- Cr1 Si1 Te3 (No. 148), nanosheet, 2-layer slab: PBE+D3(BJ) ionisation energy 4.90 eV